Computed values

Crystal, Case, Functional, Remark, Result
Ir(hfac)(CO)2* → Ir(hfac)(CO)* + CO* step on an iridium(111) surface precovered with 23.0 boron atoms per nm², "1.61 nm² cell, hfac: hexafluoroacetylacetonate", RPBE//rev-vdW-DF2, "the layer has a lower arrangement that the search missed; the surface itself rearranges; the layer rearranges into a higher form than its reference, and a lower one may exist; the search may have missed a lower arrangement of the layer", apparent activation energy relative to the gas-phase reactant -0.01 eV; difference in gas-referenced transition-state energy between the covered and clean surfaces (covered − clean) -0.17 eV
amorphous HfO2 between Ti3AlC(001) electrodes, Al atom (bonded to 1 O at 1.82 Å and 8 Ti at 2.70 to 3.16 Å; bonded to the added O; in the electrode's outer plane) at interstitial O (1.8 Å into the amorphous HfO2 from the electrode's outer plane) in a stack, r²SCAN ΔSCF, atoms' shifts narrowly missed their lab check; one small model of the interface; the stack's own moments are left out; the frozen core made Al's shifts 12% off in test molecules, "Al 2p XPS peak shift on the binding-energy scale, measured from the mean position inside the defect-free electrode 0.51 eV"